Ba2 O6 Pb1 Tl1 in C2/m by r²SCAN+rVV10 -> ħω_p,a 2.65 eV, ħω_p,b 2.90 eV, c-axis plasma frequency 2.62 eV, maximum plasma frequency over all directions 2.90 eV
CaIn3N4 in P-43m by r²SCAN+rVV10 -> ħω_p,a 0.98 eV, ħω_p,b 0.98 eV, c-axis plasma frequency 0.98 eV, maximum plasma frequency over all directions 0.98 eV
In3Se4 in R-3m by r²SCAN+rVV10 -> ħω_p,a 4.05 eV, ħω_p,b 4.05 eV, c-axis plasma frequency 1.21 eV, maximum plasma frequency over all directions 4.05 eV
BiSb2As in R3m by r²SCAN+rVV10 -> ħω_p,a 1.75 eV, ħω_p,b 1.75 eV, c-axis plasma frequency 1.64 eV, maximum plasma frequency over all directions 1.75 eV
Ca1 S3 Ta1 in Pnma by r2SCAN -> ħω_p,a 0.63 eV, ħω_p,b 3.24 eV, c-axis plasma frequency 0.28 eV
Cu2 Hg1 Zn2 in I4/mmm by r²SCAN+rVV10 -> ħω_p,a 8.61 eV, ħω_p,b 8.61 eV, c-axis plasma frequency 8.47 eV, maximum plasma frequency over all directions 8.61 eV
Zr2S3 in R-3m by r²SCAN+rVV10 -> ħω_p,a 3.57 eV, ħω_p,b 3.57 eV, c-axis plasma frequency 0.97 eV, maximum plasma frequency over all directions 3.57 eV
In4As3Te in I-42m by r²SCAN+rVV10 -> ħω_p,a 3.65 eV, ħω_p,b 3.65 eV, c-axis plasma frequency 3.28 eV, maximum plasma frequency over all directions 3.65 eV